| compound | space group | system | method | MLIP copper interstitial migration energy for three-dimensional diffusion [eV] |
|---|---|---|---|---|
| Mg2ScSbO6 | R3 | ion: Cu, by: interstitial | the learned potential PET-MAD (on structures that it relaxed and DFT didn't) | 1.94 |